Computed values

second transition state in the aqueous cleavage of the Si-O bond of Si(OH)2-O in the ring Si(OH)2O(SiH2O)4 (a cluster model of SiO2) by F⁻ with NH4⁺, 3 further explicit waters, etchant at 1 mol/L, its parts already together, associative path; at this point: Si-O breaks / ωB97M-V/SMD//B3LYP-D4 / Wiberg bond order (WBO) of the silicon–oxygen bond to the leaving group: 0.21 / charge of the central Si in Knizia's intrinsic atomic orbital scheme: 1.94 e / leaving O atom charge (IAO): -1.03 e
intermediate IM2 in the Si-O bond-breaking reaction of HF2⁻(aq) with the SiO2 model cluster Si(OH)2F-OSiH3, 6 further explicit waters, etchant at 1 mol/L, associative path; at this point: adduct / ωB97M-V/SMD//B3LYP-D4 / Wiberg bond order (WBO) of the silicon–oxygen bond to the leaving group: 0.37 / charge of the central Si in Knizia's intrinsic atomic orbital scheme: 1.96 e / leaving O atom charge (IAO): -0.87 e
the intermediate in the aqueous cleavage of the Si-O bond of Si(CH2NH2)(OH)2-OSiH3 (a cluster model of a low-k film or a silane's monolayer) by H3PO4, 3 further explicit waters, etchant at 1 mol/L, associative path; at this point: adduct / ωB97M-V/SMD//B3LYP-D4 / Wiberg bond order (WBO) of the silicon–oxygen bond to the leaving group: 0.55 / charge of the central Si in Knizia's intrinsic atomic orbital scheme: 1.78 e / leaving O atom charge (IAO): -1.04 e
TS1 (Si(OH)F2-OSiH3 + H3PO4, Si–O cleavage, SiO2 cluster model, aq.), no further explicit waters, etchant at 1 mol/L, associative path; at this point: Si-O forms / ωB97M-V/SMD//B3LYP-D4 / Wiberg bond order (WBO) of the silicon–oxygen bond to the leaving group: 0.75 / charge of the central Si in Knizia's intrinsic atomic orbital scheme: 2.02 e / leaving O atom charge (IAO): -1.02 e / Wiberg index for the partially formed Si-O bond: 0.23
fourth intermediate in the aqueous cleavage of the Si-O bond of Si(NH2)2(OH)-OSiH3 (a cluster model of silicon oxynitride) by HF with HCl, 3 further explicit waters, etchant at 1 mol/L, its parts already together, associative path; at this point: adduct / ωB97M-V/SMD//B3LYP-D4 / Wiberg bond order (WBO) of the silicon–oxygen bond to the leaving group: 0.59 / charge of the central Si in Knizia's intrinsic atomic orbital scheme: 1.85 e / leaving O atom charge (IAO): -1.04 e / Wiberg bond index of the newly formed Si–F bond: 0.51
second transition state in the aqueous cleavage of the Si-O bond of Si(CH3)3-OH (a cluster model of a low-k organosilicate) by OH⁻, 3 further explicit waters, etchant at 1 mol/L, associative path; at this point: Si-O breaks / ωB97M-V/SMD//B3LYP-D4 / Wiberg bond order (WBO) of the silicon–oxygen bond to the leaving group: 0.21 / charge of the central Si in Knizia's intrinsic atomic orbital scheme: 1.55 e / leaving O atom charge (IAO): -0.88 e
third transition state in the aqueous cleavage of the Si-O bond of Si(NH2)3-OSiH3 (a cluster model of silicon oxynitride) by HF2⁻ with NH4⁺, 3 further explicit waters, etchant at 1 mol/L, its parts already together, associative path; at this point: Si-O forms and H transfer / ωB97M-V/SMD//B3LYP-D4 / Wiberg bond order (WBO) of the silicon–oxygen bond to the leaving group: 0.67 / charge of the central Si in Knizia's intrinsic atomic orbital scheme: 1.82 e / leaving O atom charge (IAO): -1.02 e / Wiberg index for the partially formed Si-O bond: 0.11
aqueous Si(CH3)2-O in the ring Si(CH3)2O(SiH2O), before any attack on the bond shown by the dash / ωB97M-V/SMD//B3LYP-D4 / Wiberg bond order (WBO) of the silicon–oxygen bond to the leaving group: 0.67 / charge of the central Si in Knizia's intrinsic atomic orbital scheme: 1.71 e / leaving O atom charge (IAO): -1.05 e / HOMO eigenvalue: -10.425 eV / lowest unoccupied molecular orbital (LUMO) energy (state may be diffuse): 1.013 eV